Formula, Space group, Case, Functional, Surface energy [J m-2]
(001)-oriented Cr₂Rh₅ surface, C2/c, thickness t = 13.5 Å, PBEsol, 2.96
BaHOCl, Pnma, "(010) surface, 9.5 Å film", PET-OMAD-S (machine-learned potential), 0.25